Simulation summary

| crystal | space group | case | functional | remark | result | experiment |
|---|---|---|---|---|---|---|
| HfZrTi2Si4 | Pm | - | DFT-PBEsol | - | density of states within about 0.4 eV of the Fermi level 0.358 states/eV per atom | - |
| MnNbAs2 | P-3m1 | - | DFT-PBE | - | lattice constant a 3.568 Å; lattice constant c 6.122 Å; density 7.323 g/cm³; mean distance to the nearest neighbour 2.530 Å; shortest distance between two atoms 2.492 Å | - |
| CV2 (10-10) surface | P-3m1, #164 | 12.4 Å film | DFT-PBEsol | - | density of states within about 0.2 eV of the Fermi level 0.791 states/eV per atom | - |
| Al3Sb2P | I-4m2 | (100) surface, 10.6 Å film | RPBE | - | ionization energy 4.76 eV | - |
| MgZn3S2Se2 (11-20) surface | P3m1, #156 | 5.9 Å film | HSE06@PBE | - | ionization energy 6.69 eV | - |
| Hf2Pt2S7Se | P1, #1 | - | r²SCAN+D3(BJ) | - | lattice constant a 3.593 Å; lattice constant b 5.941 Å; lattice constant c 12.08 Å | - |
| IrPt3 | P4/mmm, #123 | - | PET-OMat-S (machine-learned potential) | - | volume 15.3 Å³ per atom | - |
| bcc iron (001) surface | - | 18.4 Å film | DFT-PBE | - | surface energy 2.52 J/m² | Fe (Im-3m): mean surface energy 1.95 J/m² (in ultra high vacuum or helium) |
| CuNiAl2 | P4/mmm, #123 | - | DFT-PBEsol | doubtful: it includes the strain energy of another functional's geometry | energy of mixing from NiAl and CuAl in the Pm-3m structure -34.83 meV/atom | - |
| orthorhombic barium chloride (001) surface | Pnma, #62 | 4.7 Å film | PBEsol+D3 | - | electron affinity 2.27 eV | - |
| Li2NbBiO6 | R-3 | neutral Nb vacancy, 40-atom cell, from the pure elements | DFT-PBEsol | - | formation energy 17.83 eV | - |
| gamma-TiCu | P4/nmm | (110) surface, 4.4 Å film | DFT (LDA) | - | density of states within about 0.2 eV of the Fermi level 1.238 states/eV per atom | - |
| TaWSi4 (010) surface | Cmmm, #65 | 4.0 Å film | DFT-PBEsol | - | surface energy 2.51 J/m² | - |
| MnP-type nickel monosilicide (100) surface | - | 13.0 Å film | PET-OMat-S (machine-learned potential) | - | surface energy 1.97 J/m² | - |
| CoIrCl6 | C2, #5 | two-dimensional crystal, 1 layer | DFT (LDA) | doubtful: it includes the strain energy of another functional's geometry | formation energy -0.78 eV per atom | - |
| Ga4Al4P3As5 | Pm | neutral Al vacancy (site 4 of 4), 32-atom cell | DFT (LDA) | doubtful: the moment doesn't fit the electron count, so bands are partly filled on this k-mesh | net spin moment of the cell 0.670 μB; largest spin moment on one atom 0.240 μB | - |
| Y2ScGaN4 | R3m | (11-20) surface, 6.6 Å film | DFT-r2SCAN | - | ionization energy 3.42 eV | - |
| stishovite (SiO2) | P42/mnm | (001) surface, 6.7 Å film | PBEsol+D3 | doubtful: it includes the strain energy of another functional's geometry | surface energy 3.40 J/m² | SiO2 (amorphous, fused silica): mean surface energy 0.3 J/m² (approximate, solid-vapour) |
| NaLiH4O2Cl2 | Cmcm, #63 | - | DFT-r2SCAN | - | highest zone-centre vibration of the computed cell 3545 cm⁻¹ | - |
| W2MoS5Se | - | neutral S on the W site (S_W) (next to 5 S and 1 Se) in a sheet, 27-atom cell, from the pure elements | DFT-PBE | - | formation energy 5.75 eV | - |
| PbSnO2 | P2_1/m, #11 | two-dimensional crystal, 2 layers | rev-vdW-DF2 | - | mean distance to the nearest neighbour 2.218 Å; height between the outermost atoms 7.516 Å; mean spacing of the layers 5.072 Å | - |
| orthorhombic iron tetraboride | - | Mo at the Fe position (Mo_Fe), 1 in 8 | DFT-PBE | - | lattice constant a 4.613 Å; lattice constant b 5.350 Å; lattice constant c 2.981 Å; mean distance from the doped site to its 12 nearest neighbours 2.226 Å; change in volume per atom 2.508 % | - |
| hafnium germanate (101) surface | I4_1/a, #88 | 8.8 Å film | HSE06@PBE | - | electron affinity 2.41 eV | - |
| selenium | Pm-3m, #221 | - | DFT (LDA) | - | density of states within about 0.4 eV of the Fermi level 0.512 states/eV per atom | - |